DFT results

GaAlNP in P3m1, +3% uniaxial deformation along [0001] by SCAN+rVV10 → energy relative to the unstrained structure 11.69 meV/atom, uniaxial tensile stress (negative in compression) 7.693 GPa
MnFeZn4 in P4/mmm by TM → magnetization M 0.92 μ_B/atom
NiAlGe in F-43m, +2.4% strain along the [110] axis, no transverse cell relaxation by SevenNet-l3i5 (machine-learned potential) (remark: without LO-TO splitting) → highest optical phonon frequency at Γ 268 cm⁻¹
Hf3TiN3 in R3m by DFT (PBEsol) → mean density of states in a window of roughly ±0.2 eV centred on E_F 0.677 states/eV per atom